Task: estimate the transition-state theory on HSE06-D3(BJ)//r²SCAN+rVV10 result for the reaction [C6H6N]* + GaCl3 → Cl* + [C6H6N]GaCl2 at a full inhibitor layer of aniline (bound by aniline + OH* → C6H6N* + H2O; 4.2 per nm²) on amorphous HfO<sub>2</sub> with 6.7×10¹⁴ OH/cm² (surface cell area 1.19 nm², p = 10 Pa) (remark: not checked against measurements; from a constrained structure, not a true saddle; one patch of a glass that a learned potential made; the top may be a constrained point on the way into the layer; with estimated vibrations).
Answer: k<sub>B</sub> T² d ln k/dT for the reaction from the adsorbed state at 250 °C 1.03 eV, log k (base 10, k in s⁻¹) for the surface reaction from the adsorbed state at 250 °C 3.2 and decadic logarithm of the reaction probability per incident molecule at 250 °C -4.6